Simulation summary

r²SCAN with HSE06 band edges predicts that a Ga contact on Ga2AsSb(110) (remark: this method failed a lab check: a barrier's change between two contacts on one III–V crystal; this method failed a lab check: a barrier's change between two nitrides or other such compounds on Si or Ge) has an electron barrier of 0.31 eV and a hole barrier of 0.10 eV.
r2SCAN meta-GGA gives H solute in Ni at 550 K a free energy of segregation to grain boundaries of -0.285 eV, a segregation energy at the deepest site of -0.306 eV and a volume added per dissolved atom of 2.160 Å³.
r²SCAN+rVV10 with HSE06 band edges gives a CaPtF6(01-12)/InGaSb2(100) [zincblende (110)] stack a valence offset (film less substrate) of -4.27 eV and a conduction offset (film less substrate) of 0.26 eV.
r²SCAN+rVV10 with HSE06 band edges gives Re(0001) on YF3(001) (β-YF3 structure) an electron barrier of 4.03 eV.
HSE06 hybrid DFT gives a CdTe(110)/InGaSb2(100) [zincblende (110)] stack (remark: not checked against measurements) a valence offset (film less substrate) of -0.89 eV and a conduction offset (film less substrate) of 0.29 eV.
r²SCAN+rVV10 with HSE06 band edges predicts that a GeS(100)/SrGeTeO6(11-22) stack has a valence offset (film less substrate) of 3.53 eV and a conduction offset (film less substrate) of -0.02 eV.
r²SCAN+rVV10 gives SiO2(001) (I-42d) (distorted by relaxation) deposited on WSi2(001) (remark: an idealized interface; this method failed its lab check) an inverse interface capacitance with relaxed ions of 0.2 m²/F and an added equivalent oxide thickness with relaxed ions of 0.1 Å.
r²SCAN+rVV10 with HSE06 band edges gives Zr3Al3C5(0001)/hexagonal BN(0001) (remark: this method failed a lab check: a barrier's change between two metals on one substrate) an electron barrier of 2.94 eV and a hole barrier of 2.58 eV.
r²SCAN+rVV10 predicts that Lu(0001) deposited on CaZn2As2(0001) (remark: this method failed a lab check: work of separation) has a work of separation of 2.26 J/m².
r²SCAN+rVV10 predicts that P-3m1 Mg(OH)2(0001) on I4/mmm WSi2(001) (remark: this method missed its lab check) has a static permittivity of the film along the normal of 4.05.
r²SCAN with HSE06 band edges predicts that an IrSi contact on Si(001), with Pd segregated at the interface (remark: this method failed its lab check) has an electron barrier of 0.66 eV and a hole barrier of 0.46 eV.
r²SCAN+rVV10 gives tetragonal GeO2(100) deposited on Ba4As2O(110) a work of separation of 0.62 J/m², a shortest distance across of 2.72 Å and an interface dipole of 2.84 eV.